According to DFT-r2SCAN, an ordered alloy with Y on 1 of 16 W sites in W [Im-3m] (neutral W15Y cell of symmetry Pm-3m, in tension along [100], other stresses relaxed) has a distance between the W-W neighbours that the load stretches most (at 0% tensile strain) of 3.253 Å, a distance between the W-W neighbours that the load stretches most (at 1% tensile strain) of 3.289 Å, a distance between the W-W neighbours that the load stretches most (at 2.5% tensile strain) of 3.344 Å, a distance between the W-W neighbours that the load stretches most (at 5% tensile strain) of 3.437 Å, a distance between the W-W neighbours that the load stretches most (at 7.5% tensile strain) of 3.535 Å and a distance between the W-W neighbours that the load stretches most (at 10% tensile strain) of 3.638 Å.